crystal & space group & method & remark & alloy formation enthalpy from the F$\bar{4}$3m parent compounds InSb and AlSb [meV per atom] \\
\hline
ordered Al$_{0.75}$In$_{0.25}$Sb & P$\bar{4}$3m, No. 215 & AM05 & doubtful: it includes the strain energy of another functional's geometry & 6.382 \\